DFT results

SbPSe (P4/nmm) was studied in DFT-HSE06 (remark: doubtful: it relaxed to a cell whose proportions differ from the given one's by over 8%), where its formation energy equals 0.24 eV/atom. In the lab, K2O (cubic, Fm-3m) shows a formation enthalpy of -363 kJ/mol. Within DFT-HSE06, dipotassium oxide (R-3m) is found to have a formation energy of -0.92 eV/atom. Within N12, Pb2BeSnTe4 (P2/m) is found to have a formation energy of -0.10 eV/atom. Within DFT-r2SCAN, BaScTe2F (P4/mmm) is found to have a formation energy of -2.42 eV/atom. Rb4CuAgP2 (Cm) was studied in DFT-r2SCAN, where its formation energy equals -0.40 eV/atom. Within DFT-HSE06, V3FeN (Cmcm) is found to have a formation energy of -0.38 eV/atom. Within DFT-PBEsol, LaFeGa5 (P4/mmm) (remark: not the ground state; doubtful) is found to have a formation energy of -0.39 eV/atom. SbPTe (P4/nmm) was studied in DFT-r2SCAN (remark: doubtful: it includes the strain energy of another functional's geometry), where its formation energy equals 0.34 eV/atom. KYHfTiO6 (F-43m) was studied in DFT-r2SCAN, where its formation energy equals -3.23 eV/atom. Within PET-OMat-S (machine-learned potential), Sn3MgS4 (Pm-3m) is found to have a formation energy of -0.59 eV/atom. TiMo5NiPt (Pmm2) was studied in DFT-PBEsol, where its formation energy equals -0.14 eV/atom. BaAg2SiS3Se (P1) was studied in MACE-MPA-0 (machine-learned potential), where its formation energy equals -0.87 eV/atom.